{"formula": "cubic Y2O3", "sg": "Ia-3", "case": "Cu on Y's site, charge -1, spin 1/2, on the Y site with 6 O at a mean 2.28 Å, about C1 symmetry, nucleus: Y with 6 O at 2.24 to 2.33 Å, 3.57 Å from the atom with the most spin", "xc": "PBEsol on HSE06 geometries", "remark": "hardly checked against measurements for such a metal; the isotropic part lacks core polarization", "⁸⁹Y Fermi contact coupling a_iso [MHz]": -1.64, "A_dip(⁸⁹Y) (A∥ = A_iso + 2A_dip) [MHz]": -0.33}